Hf interstitial migration in BN (space group F-43m) (path: the lowest for long-range travel, charge +2) was studied in r2SCAN (remark: not checked against measurements), where its ΔP_min, lowest principal value of the transition-state elastic dipole tensor less the orientational average of the ground-state one (P > 0 for expansion) equals -15.8 eV, its second-largest eigenvalue of the migration dipole tensor P_sad − ⟨Pgs⟩, ground state averaged over its orientations, positive sign for dilation equals -4.9 eV and its highest principal value of the activation elastic dipole tensor (saddle point minus orientation-averaged ground state, positive for expansion) equals 14.4 eV.
Mn interstitial migration in AlAs (path: the lowest for long-range travel, charge +2) was studied in r2SCAN (remark: not checked against measurements), where its ΔP_min, lowest principal value of the transition-state elastic dipole tensor less the orientational average of the ground-state one (P > 0 for expansion) equals 0.0 eV, its second-largest eigenvalue of the migration dipole tensor P_sad − ⟨Pgs⟩, ground state averaged over its orientations, positive sign for dilation equals 2.7 eV and its highest principal value of the activation elastic dipole tensor (saddle point minus orientation-averaged ground state, positive for expansion) equals 2.7 eV.
Within HSE06, Al interstitial migration in zinc-blende ZnS (space group F-43m) (path: the lowest for long-range travel, charge +1) (remark: a rival form or path lies close; not checked against measurements) is found to have a ΔP_min, lowest principal value of the transition-state elastic dipole tensor less the orientational average of the ground-state one (P > 0 for expansion) of -2.3 eV, a second-largest eigenvalue of the migration dipole tensor P_sad − ⟨Pgs⟩, ground state averaged over its orientations, positive sign for dilation of -0.4 eV and a highest principal value of the activation elastic dipole tensor (saddle point minus orientation-averaged ground state, positive for expansion) of 11.8 eV.
Within r2SCAN, Hf interstitial migration in InP (path: the lowest for long-range travel, charge +2) (remark: this method missed its lab check) is found to have a ΔP_min, lowest principal value of the transition-state elastic dipole tensor less the orientational average of the ground-state one (P > 0 for expansion) of -5.8 eV, a second-largest eigenvalue of the migration dipole tensor P_sad − ⟨Pgs⟩, ground state averaged over its orientations, positive sign for dilation of -0.4 eV and a highest principal value of the activation elastic dipole tensor (saddle point minus orientation-averaged ground state, positive for expansion) of 0.9 eV.
Pt interstitial migration in rutile GeO2 (space group P4_2/mnm) (path: the lowest for long-range travel along one line, charge +2) was studied in r2SCAN (remark: not checked against measurements), where its ΔP_min, lowest principal value of the transition-state elastic dipole tensor less the orientational average of the ground-state one (P > 0 for expansion) equals -28.0 eV, its second-largest eigenvalue of the migration dipole tensor P_sad − ⟨Pgs⟩, ground state averaged over its orientations, positive sign for dilation equals 6.0 eV and its highest principal value of the activation elastic dipole tensor (saddle point minus orientation-averaged ground state, positive for expansion) equals 6.0 eV.
Sb migration by the vacancy mechanism in 3C-SiC (space group F-43m) (path: the lowest for long-range travel, on Si's site, paired with a vacancy of Si, charge 0) was studied in HSE06 (remark: not checked against measurements), where its ΔP_min, lowest principal value of the transition-state elastic dipole tensor less the orientational average of the ground-state one (P > 0 for expansion) equals 5.3 eV, its second-largest eigenvalue of the migration dipole tensor P_sad − ⟨Pgs⟩, ground state averaged over its orientations, positive sign for dilation equals 20.7 eV and its highest principal value of the activation elastic dipole tensor (saddle point minus orientation-averaged ground state, positive for expansion) equals 28.4 eV.
Within HSE06, Ag interstitial migration in zircon-type HfSiO4 (path: the lowest for long-range travel along one line, charge 0) (remark: a rival form or path lies close; the supercell may bias an open shell's anisotropy; not checked against measurements) is found to have a ΔP_min, lowest principal value of the transition-state elastic dipole tensor less the orientational average of the ground-state one (P > 0 for expansion) of -3.5 eV, a second-largest eigenvalue of the migration dipole tensor P_sad − ⟨Pgs⟩, ground state averaged over its orientations, positive sign for dilation of 0.2 eV and a highest principal value of the activation elastic dipole tensor (saddle point minus orientation-averaged ground state, positive for expansion) of 0.2 eV.
Within r2SCAN, V(Sn)-mediated Ge(Sn) diffusion in tetragonal rutile SnO2 (path: the lowest for long-range travel, charge -4) (remark: depends on the cell's size; a rival form or path lies close; not checked against measurements) is found to have a ΔP_min, lowest principal value of the transition-state elastic dipole tensor less the orientational average of the ground-state one (P > 0 for expansion) of 3.3 eV, a second-largest eigenvalue of the migration dipole tensor P_sad − ⟨Pgs⟩, ground state averaged over its orientations, positive sign for dilation of 14.9 eV and a highest principal value of the activation elastic dipole tensor (saddle point minus orientation-averaged ground state, positive for expansion) of 20.9 eV.
Mo interstitial migration in GaN (path: the lowest for long-range travel within one plane, charge +2) was studied in PBEsol (remark: a rival form or path lies close; the supercell may bias an open shell's anisotropy; not checked against measurements), where its ΔP_min, lowest principal value of the transition-state elastic dipole tensor less the orientational average of the ground-state one (P > 0 for expansion) equals 0.6 eV, its second-largest eigenvalue of the migration dipole tensor P_sad − ⟨Pgs⟩, ground state averaged over its orientations, positive sign for dilation equals 3.1 eV and its highest principal value of the activation elastic dipole tensor (saddle point minus orientation-averaged ground state, positive for expansion) equals 13.6 eV.
Within r2SCAN, He migration by the interstitial mechanism in ZrSiO4 (space group I41/amd) (path: the lowest for long-range travel along one line, charge 0) (remark: not checked against measurements) is found to have a ΔP_min, lowest principal value of the transition-state elastic dipole tensor less the orientational average of the ground-state one (P > 0 for expansion) of -1.1 eV, a second-largest eigenvalue of the migration dipole tensor P_sad − ⟨Pgs⟩, ground state averaged over its orientations, positive sign for dilation of -0.4 eV and a highest principal value of the activation elastic dipole tensor (saddle point minus orientation-averaged ground state, positive for expansion) of 2.1 eV.
V(Au)-mediated Mg(Au) diffusion in Au (path: the lowest for long-range travel) was studied in PBEsol (remark: a rival form or path lies close; this method missed its lab check), where its ΔP_min, lowest principal value of the transition-state elastic dipole tensor less the orientational average of the ground-state one (P > 0 for expansion) equals 1.2 eV, its second-largest eigenvalue of the migration dipole tensor P_sad − ⟨Pgs⟩, ground state averaged over its orientations, positive sign for dilation equals 2.1 eV and its highest principal value of the activation elastic dipole tensor (saddle point minus orientation-averaged ground state, positive for expansion) equals 7.4 eV.
Within r2SCAN, Ni interstitial migration in C-type Y2O3 (path: the lowest for long-range travel, charge 0) (remark: not checked against measurements) is found to have a ΔP_min, lowest principal value of the transition-state elastic dipole tensor less the orientational average of the ground-state one (P > 0 for expansion) of -8.2 eV, a second-largest eigenvalue of the migration dipole tensor P_sad − ⟨Pgs⟩, ground state averaged over its orientations, positive sign for dilation of -3.6 eV and a highest principal value of the activation elastic dipole tensor (saddle point minus orientation-averaged ground state, positive for expansion) of 0.4 eV.